First-principles data

MgPbS2(010) slab in Pmmn, 17.1 Å film / DFT (PBE) (remark: doubtful: it includes the strain energy of another functional's geometry) / γ_surf: 0.12 J m-2
PbSSe2Sn2(10-10) slab in P-3m1, 7.3 Å film / DFT (PBEsol) / γ_surf: 0.39 J m-2
HfSnS4 in I41/a, (110) surface, 6.6 Å film / WC (remark: doubtful: it includes the strain energy of another functional's geometry) / γ_surf: 0.65 J m-2
Cd2SeTe in P4/nmm, (100) surface, 8.3 Å film / WC (remark: doubtful: it includes the strain energy of another functional's geometry) / γ_surf: 0.27 J m-2
Cr2MoSi6(001) slab in C222, 19.3 Å film / vdW-DF-cx (remark: doubtful: it includes the strain energy of another functional's geometry) / γ_surf: 2.32 J m-2
ordered CdS0.2Te0.8(11-20) slab in R3m, 6.7 Å film / PET-OMAD-S (machine-learned potential) / γ_surf: 0.27 J m-2
alpha-ditantalum carbide(10-10) slab, 8.0 Å film / r2SCAN meta-GGA / γ_surf: 3.84 J m-2
LaO6Y3(11-20) slab in P3m1, 7.4 Å film / r2SCAN+rVV10 / γ_surf: 1.53 J m-2
AlAsGaN(11-20) slab in R3m, 7.1 Å film / DFT (PBE) / γ_surf: 0.07 J m-2
γ-platinum dibismuthide(10-10) slab, 17.3 Å film / MACE-MPA-0 (machine-learned potential) / γ_surf: 0.54 J m-2
pyrite-type palladium diselenide(001) slab, 6.3 Å film / DFT-LDA (remark: doubtful: it includes the strain energy of another functional's geometry) / γ_surf: 0.47 J m-2
HfZrSi2 in Pmc21, (010) surface, 10.6 Å film / SevenNet-0 (machine-learned potential) / γ_surf: 2.11 J m-2
HfO4W(010) slab in Cmmm, 6.9 Å film / DFT (PBEsol) / γ_surf: 0.95 J m-2
AlAsTi2(100) slab in Imm2, 5.1 Å film / MACE-MPA-0 (machine-learned potential) / γ_surf: 1.33 J m-2
YPt2Si2 in P4/nmm, (100) surface, 4.2 Å film / rev-vdW-DF2 (remark: doubtful: it includes the strain energy of another functional's geometry) / γ_surf: 1.60 J m-2
AlInNSb(11-20) slab in P3m1, 7.9 Å film / DFT (PBE) / γ_surf: 0.14 J m-2
BrCs3I2(100) slab in Cmmm, 12.6 Å film / PBE+D3(BJ) (remark: doubtful: it includes the strain energy of another functional's geometry) / γ_surf: 0.20 J m-2
B2 nickel monoaluminide(110) slab in Pm-3m, 16.2 Å film / EAM (force field) / γ_surf: 1.89 J m-2
Al2Pd(311) slab in Fm-3m, 8.9 Å film / r2SCAN meta-GGA / γ_surf: 1.70 J m-2
PbWS4 in I41/a, (001) surface, 7.8 Å film / DFT-LDA (remark: doubtful: it includes the strain energy of another functional's geometry) / γ_surf: 0.27 J m-2
PdSiTi4(11-20) slab in P-6m2, 9.0 Å film / DFT (PBE) / γ_surf: 1.86 J m-2
nickel(311) slab, 5.2 Å film / PET-OMat-S (machine-learned potential) / γ_surf: 2.47 J m-2; vs measured: Ni (Fm-3m): mean surface energy = 1.94 J/m² (at melting point, in vacuum, zero creep)
aluminium nitride(110) slab in Fm-3m, 8.6 Å film / DFT-LDA (remark: doubtful: it includes the strain energy of another functional's geometry) / γ_surf: 3.73 J m-2
titanium disulphide(100) slab in Pca2_1, 12.2 Å film / r2SCAN meta-GGA / γ_surf: 0.78 J m-2